- La4Si2Sb [I-42d], point defect Ni_Si, 1 of 8 replaced: LDA (remark: doubtful: it includes the strain energy of another functional's geometry) ΔE_sub 1.60 eV
- Mo-Al compound MoAl5 [R-3c], vanadium-for-Mo substitution, 1 of 8 replaced: HSE06 electronic DOS in a window of about ±0.4 eV centered on the Fermi energy 0.192 states/eV per atom
- MgSc2Hf [P4/mmm], (110) surface, 4.5 Å film: HSE06 electronic DOS in a window of about ±0.2 eV centered on the Fermi energy 0.887 states/eV per atom
- Ru-Sn compound RuSn2 [I4/mcm]: r2SCAN-L electronic DOS in a window of about ±0.4 eV centered on the Fermi energy 0.640 states/eV per atom
- Mn-Fe compound MnFe8 [I4/mmm]: HSE06 total magnetic moment per atom 2.82 μB/atom
- InAl5P5Sb [Cm]: r2SCAN length of lattice vector a 13.27 Å, b lattice parameter 3.996 Å, unit-cell edge length c 11.32 Å
- SiTe [Cmc21], sheet, 1 layer: LDA calculated lowest direct bandgap 0.421 eV
- monoclinic AlNbO4 [C2/m], (110) surface, 10.7 Å film: mTASK ionization potential 7.11 eV
- La2Rh4Ge3Si [P-4m2], neutral point defect Ge_Si, supercell size: 40 atoms, reference: pure elements: PBEsol energy of formation 0.29 eV
- Mg-Y-Au compound Mg4YAu5 [P4/mmm]: r2SCAN+rVV10 electronic DOS in a window of about ±0.4 eV centered on the Fermi energy 0.343 states/eV per atom
- Cs2Al2P2S [C2/m], (110) surface, t_film = 11.2 Å: HISS+SOC conduction band minimum below the vacuum level 0.84 eV
- Hf2WSi3C6 [P3m1], neutral point defect C_Si (site 2 of 3), supercell size: 36 atoms, reference: pure elements: PET-OMAD-S (machine-learned potential) energy of formation 4.36 eV
- Hf-Mn-Ir compound HfMnIr2 [Fm-3m]: r2SCAN+rVV10 total magnetic moment per atom 1.25 μB/atom
- Ti-V-W compound Ti2V4W3 [P-3m1], (10-10) surface, t_film = 11.3 Å: HSEsol work function Φ 3.87 eV
- cementite-type Cr3C, (001) surface, t_film = 4.5 Å: HSE06 (remark: doubtful: it includes the strain energy of another functional's geometry) E_surf 2.93 J/m²
- Ba-Pt-Al compound BaPt4Al4 [I4/m], (101) surface, t_film = 8.2 Å: optB86b-vdW (remark: doubtful) electronic DOS in a window of about ±0.2 eV centered on the Fermi energy 0.421 states/eV per atom